Computed values

formula	case	method	remark	result
Pmc21 MgZnO₂ doped with 1.3×10^21 cm^-3 W on Zn sites (6.25% substitution)	ordered alloy, periodic array of neutral dopants, at the undoped r2SCAN lattice, site symmetry 1, no spin-orbit coupling	HSE06 on r2SCAN geometries	not checked against measurements; another form is close in energy, and other methods may prefer it; the conduction band edge is ill-defined	minority-spin energy shift of the lowest split CBM component (doped minus undoped) -1.336 eV; spectral wt. (lowest CB-edge sublevel, minority spin) 34 %; dopant-induced shift ΔE of the second-lowest sublevel of the minority-spin conduction-band edge 0.499 eV; spectral weight of the next-to-lowest minority-spin level formed by the splitting of the bottom of the conduction band 60 %
rhombohedral InGaZnO₄ (R3m) with P substituting for 11.1% of the Zn (1.4×10²¹ dopants per cm³)	crystal with Ga and Zn in separate layers, periodic array of neutral dopants, at the undoped r2SCAN lattice, site symmetry m, no spin-orbit coupling	TASK on r2SCAN geometries	not checked against measurements; the host is distorted throughout the cell; another form is close in energy, and other methods may prefer it	change in energy on doping of the lowest level arising from the conduction band edge splitting -1.476 eV; spectral weight of the lowest CBM-derived level 18 %; shift of the second-lowest split CBM level upon doping 0.155 eV; spectral weight of the second-lowest sublevel of the split CBM 76 %
2H-MoS2 (P63/mmc) with N on 1.56% of the S sites (5.8×10²⁰ cm⁻³)	bulk layered crystal, periodic array of neutral dopants, at the undoped r2SCAN+rVV10 lattice, no spin-orbit coupling	r2SCAN on r2SCAN+rVV10 geometries	not checked against measurements	change in energy on doping of the lowest level arising from the conduction band edge splitting 0.026 eV; spectral weight of the lowest CBM-derived level 71 %; shift of the second-lowest split CBM level upon doping 0.096 eV; spectral weight of the second-lowest sublevel of the split CBM 24 %